Computed values

According to HISS+SOC, a (11$\bar{2}$0) slab of trigonal PbAl$_{2}$ZrO$_{6}$ in P$\bar{3}$m1, No. 164 (film 5.2 angstroms in thickness) (remark: doubtful: it includes the strain energy of another functional's geometry) has a surface energy γ of 0.65 J m-2.
At the PET-MAD-S 1.6 (machine-learned potential) level, a (100) slab of tetragonal BaGaSbF in P4/nmm, No. 129 (film 4.8 angstroms in thickness) shows a surface energy γ of 0.52 J m-2.